Calculated properties

At the r2SCAN+rVV10 level, the band of the Si-O stretch of OH bonded to Hf and Si (one mode per cell) at the reacting site before the step O-H* + O-HfCl3* → (O)2HfCl2* + HCl (earlier: HfCl4 binds at O-H and loses Cl as HCl) on a-SiO2 terminated by OH at an areal density of 4.1 nm⁻² (1.5 nm² per periodic cell) (remark: one small patch, and a learned potential made the glass) shows an average length of the stretching bonds of 1.675 Å, a Cartesian IFC between the bonded atoms in the bond direction of 18.6 eV/Å² and a relative weight of the specified vibration in the band of 47 %. At the PBEsol level, the band of the Hf-N stretch of N bonded to two C and Hf (mixed with the rock of CH3 bonded to C; skeletal bend at N bonded to two C and Hf; 2 modes per cell) at the reacting site after the step Si-H* + Hf(NEtMe)4 → Si-Hf(NEtMe)3* + HNEtMe on Si(111) with a full monolayer of H in on-top sites (1.2 nm² per periodic cell) (remark: the product may have lower forms) shows an average length of the stretching bonds of 2.007 Å.